First-principles data

tetragonal ordered Zr0.75Ti0.25O2 (I-42m, #121), interstitial N atom; r2SCAN, against HSE06's band edges; depth of the donor charge transition level from the CBM 3.05 eV; acceptor CTL w.r.t. VBM 2.37 eV; trap depth of the deepest defect level, relative to the nearest band edge 2.37 eV
cubic ordered InAs0.25P0.75 (P-43m, #215), interstitial Li atom; a hydrogen-like model (on r2SCAN+rVV10's band mass) (remark: a hydrogen-like estimate); depth of the donor charge transition level from the CBM 0.01 eV; trap depth of the deepest defect level, relative to the nearest band edge 0.01 eV